Calculated properties

Calculations on chalcopyrite CuGaSe₂ (space group I4̄2d, No. 122) (under biaxial strain of +0.8% in the (110) plane) with SevenNet-0 (machine-learned potential) yield a strain energy Es of 0.809 meV/atom and a mean in-plane stress σ∥ (positive = tensile) of 0.717 GPa. Calculations on C7H8N4Te (space group P21) (-3% biaxial strain in the (010) plane, other dimensions held) with HISS yield a calculated energy band gap of 2.61 eV. Calculations on VNb₆Au (space group Amm2, No. 38) with r2SCAN meta-GGA yield a N(E) within ~0.2 eV of EF of 0.828 states/eV per atom. Calculations on Hg₃Zn₅S₅Se₃ (space group P3m1, No. 156) (+1% (0001) biaxial strain, out-of-plane dimension fixed) with r2SCAN meta-GGA yield a calculated direct band gap of 0.194 eV. With optB88-vdW, we obtain for TiIrO₃ (space group R3c, No. 161) a magnetic moment of 0.20 μB per atom. With DFT (PBEsol), we obtain for Co₃Ni₇ (space group Amm2, No. 38) a magnetic moment of 0.94 μB per atom. With rigid-ion Morse (force field), we obtain for Ca₂Ti₂SnO₈ (space group C2/m, No. 12) a bulk modulus B of 125 GPa. With MACE-MPA-0 (machine-learned potential), we obtain for Sr₄SO₃ (space group P4̄3m, No. 215) an enthalpy of formation of -2.45 eV atom⁻¹. Calculations on WRh (space group Pmma, No. 51) with N12 yield a N(E) within ~0.4 eV of EF of 0.620 states/eV per atom. With EAM (force field), we obtain for CoPt₂Cu₃ (space group Pmmm, No. 47) (remark: without LO-TO splitting) an ω_max(Γ) of 261 cm-1. With PET-OMat-S (machine-learned potential), we obtain for CaGaSbS (space group R3m, No. 160) a c44 of 5.49 GPa, a ν (Hill average) of 0.375, a longitudinal wave speed cL in a polycrystal of 3.877 km s⁻¹, a transverse wave speed cT in a polycrystalline solid of 1.733 km s⁻¹ and a Debye temperature from elastic constants of 184.8 K. Calculations on Zr8In4Cd3Ga (space group I4/mmm) (-1% uniaxial strain along [001]) with DFT (PBEsol) yield a N(E) within ~0.4 eV of EF of 0.727 states/eV per atom, a strain energy Es of 0.577 meV/atom and a σ (uniaxial, tension positive) of -0.829 GPa. Calculations on PdAg₃Au₃In₅ (space group P3m1, No. 156) with PET-OMat-S (machine-learned potential) yield an enthalpy of formation of -0.09 eV atom⁻¹. Calculations on Pb3Zn4S3Te4 (space group R3m) with r2SCAN meta-GGA yield an enthalpy of formation of -0.50 eV atom⁻¹. Calculations on NbO (space group Pm-3m) (+1.5% uniaxial strain along [111]) with LDA (VWN) yield a N(E) within ~0.2 eV of EF of 0.399 states/eV per atom. Calculations on HgAsSb (space group P3m1, No. 156) with r2SCAN meta-GGA (remark: doubtful: it relaxed to a cell whose proportions differ from the given one's by over 8%; without LO-TO splitting) yield an ω_max(Γ) of 197 cm-1. Calculations on Ta₃AsS₆ (space group P2₁/m, No. 11) with rev-vdW-DF2 yield a N(E) within ~0.4 eV of EF of 0.451 states/eV per atom. With PET-OMat-S (machine-learned potential), we obtain for Pt₁₆BiAs (space group C2/m, No. 12) (remark: without LO-TO splitting) an ω_max(Γ) of 171 cm-1. Calculations on MnFe4Pt3Co4 (space group Pmmm) with HSE06 hybrid DFT (remark: doubtful: it relaxed to a cell whose proportions differ from the given one's by over 8%) yield a calculated energy band gap of 0.00 eV. With HSEsol, we obtain for Y₂Zn₂In (space group P4/mbm, No. 127) a calculated energy band gap of 0.00 eV. Calculations on Ca₂CrO₃I (space group P4/nmm, No. 129) with rVV10 yield an average electron effective mass of 1.64 m_0. Calculations on ScGaAl2O6 (space group P-3m1) with MACE-MPA-0 (machine-learned potential) yield a bulk modulus B of 193 GPa. With LDA (VWN), we obtain for Ga₂GeN (space group P6₃/mmc, No. 194) (at 9 GPa) a calculated energy band gap of 0.00 eV. As measured, YNbO4 (C2/c) has an optical gap of 4.3 eV (luminescence excitation spectrum). Calculations on fergusonite YNbO4 (space group C2/c) with PBE0 yield a calculated energy band gap of 5.98 eV.